Computed values

| crystal | symmetry | functional | V/N [Å^3/atom] |
|---|---|---|---|
| Cs$_2$NaSbF$_6$ | Fm-3m, cubic | r2SCAN meta-GGA | 18.5 |